Computed values

* PtZr4Si in P4/mcc, neutral platinum self-interstitial (Pt_i), cell size N_atoms = 24: r2SCAN mean density of states in a window of roughly ±0.4 eV centred on EF 0.849 states/eV per atom
* Sn2Pd4ScMg in R-3m: r2SCAN+SOC mean density of states in a window of roughly ±0.4 eV centred on EF 0.405 states/eV per atom
* SnCu2Te3 in Cm, substitutional arsenic on the tin site (As_Sn), 1-in-5 replacement: HSE06 mean density of states in a window of roughly ±0.4 eV centred on EF 0.170 states/eV per atom
* Pt2Si3 in P63/mmc, Pb substituting for Pt, 25% Pb: HSE06 mean density of states in a window of roughly ±0.4 eV centred on EF 0.234 states/eV per atom
* GaZn2AuSr in I4mm, neutral zinc vacancy (V_Zn), cell size N_atoms = 25: r2SCAN mean density of states in a window of roughly ±0.4 eV centred on EF 0.450 states/eV per atom
* Cu3Ag in P4/mmm, substitutional zinc on the silver site (Zn_Ag), 12.5% Zn-doped: PBEsol mean density of states in a window of roughly ±0.4 eV centred on EF 0.287 states/eV per atom
* TaVCSe2, substitutional bromine on the selenium site (Br_Se) (next to 3 Ta) in a sheet, 5.56% Br-doped: HSE06 mean density of states in a window of roughly ±0.4 eV centred on EF 0.241 states/eV per atom
* In3Se4, neutral selenium vacancy (V_Se) (6-fold site) in a sheet, cell size N_atoms = 28: rev-vdW-DF2 mean density of states in a window of roughly ±0.4 eV centred on EF 0.166 states/eV per atom
* Mn3V4GdO12 in Im-3, neutral gadolinium-on-manganese antisite defect (Gd_Mn), cell size N_atoms = 40: r2SCAN mean density of states in a window of roughly ±0.4 eV centred on EF 0.370 states/eV per atom, spin polarisation in the vicinity of the Fermi level 99.27 %, total magnetization of the cell 57 μB, max. atomic spin moment ms 6.795 μB
* AlNi in P3m1: PBEsol mean density of states in a window of roughly ±0.4 eV centred on EF 0.665 states/eV per atom
* Au2Pt2Mg7 in Imm2, substitutional lithium on the magnesium site (Li_Mg) (next to 1 Au, 8 Mg and 3 Pt), 4.76% Li-doped: HSE12 mean density of states in a window of roughly ±0.4 eV centred on EF 0.261 states/eV per atom
* Sc2SeS in R3m: r2SCAN (remark: doubtful: the average over energy may be far from the value at the Fermi level itself, and can even change the other way) mean density of states in a window of roughly ±0.4 eV centred on EF 0.325 states/eV per atom
* In5RhSc in P4/mmm, substitutional yttrium on the scandium site (Y_Sc), 1-in-4 replacement: r2SCAN mean density of states in a window of roughly ±0.4 eV centred on EF 0.321 states/eV per atom
* NbW2 in P-3m1, neutral W vacancy (next to 3 Nb and 5 W), 36-atom cell: vdW-DF3-opt2 mean density of states in a window of roughly ±0.4 eV centred on EF 0.603 states/eV per atom
* GaPt4Si in P4/mmm: PBEsol mean density of states in a window of roughly ±0.4 eV centred on EF 0.197 states/eV per atom
* CaPt4Al6 in P-6m2: BEEF-vdW mean density of states in a window of roughly ±0.4 eV centred on EF 0.360 states/eV per atom
* In4AgPd3Ba2 in C222: PBEsol mean density of states in a window of roughly ±0.4 eV centred on EF 0.581 states/eV per atom
* Fe3Al in Fm-3m, Ge substituting for Al, 1 in 8: MVS mean density of states in a window of roughly ±0.4 eV centred on EF 0.731 states/eV per atom, spin polarisation in the vicinity of the Fermi level -55.91 %, max. atomic spin moment ms 2.739 μB
* Zr2V3Ru in P63/mmc: BLYP mean density of states in a window of roughly ±0.4 eV centred on EF 1.082 states/eV per atom
* NiPS in P2_1/c: PBEsol mean density of states in a window of roughly ±0.4 eV centred on EF 0.553 states/eV per atom
* In2BiSe4 in Imma: r2SCAN mean density of states in a window of roughly ±0.4 eV centred on EF 0.253 states/eV per atom
* Cr2Mo2CN3 in P3m1, substitutional vanadium on the chromium site (site 1 of 2), 12.5% V-doped: r2SCAN mean density of states in a window of roughly ±0.4 eV centred on EF 0.425 states/eV per atom
* Pt5Ag7 in Pm, neutral Pt vacancy (site 1 of 5), 36-atom cell: HSE06 mean density of states in a window of roughly ±0.4 eV centred on EF 0.327 states/eV per atom
* AlScGe in P4/nmm, substitutional tantalum on the scandium site (Ta_Sc), 1-in-8 replacement: PBEsol mean density of states in a window of roughly ±0.4 eV centred on EF 0.449 states/eV per atom
* Ca5Sb3 in P6_3/mcm, substitutional lead on the antimony site (Pb_Sb), 1-in-12 replacement: MS-PBEl mean density of states in a window of roughly ±0.4 eV centred on EF 0.254 states/eV per atom
* Ni5Si in P-62m, substitutional manganese on the nickel site (Mn_Ni) (next to 9 Ni and 3 Si), 1-in-30 replacement: r2SCAN mean density of states in a window of roughly ±0.4 eV centred on EF 0.981 states/eV per atom, spin polarisation in the vicinity of the Fermi level -43.18 %, max. atomic spin moment ms 3.459 μB
* CuTa2Sb3 in P-4m2: mBEEF mean density of states in a window of roughly ±0.4 eV centred on EF 0.500 states/eV per atom
* TaB in Cmcm, Nb substituting for Ta, 1 in 14: PBEsol mean density of states in a window of roughly ±0.4 eV centred on EF 0.211 states/eV per atom
* D022 NbAl3 in I4/mmm, Fe substituting for Nb, 1 in 9: PBEsol mean density of states in a window of roughly ±0.4 eV centred on EF 0.219 states/eV per atom, spin polarisation in the vicinity of the Fermi level -9.12 %, total magnetization of the cell 1.991 μB, max. atomic spin moment ms 1.855 μB
* In7Y in Fm-3m: r2SCAN mean density of states in a window of roughly ±0.4 eV centred on EF 0.460 states/eV per atom
* AuRh3Y2 in R-3m, substitutional cadmium on the gold site (Cd_Au), 1-in-4 replacement: HSE06 mean density of states in a window of roughly ±0.4 eV centred on EF 0.595 states/eV per atom
* V2NAs in P6_3/mmc, substitutional tin on the vanadium site (Sn_V), 1-in-16 replacement: r2SCAN mean density of states in a window of roughly ±0.4 eV centred on EF 0.768 states/eV per atom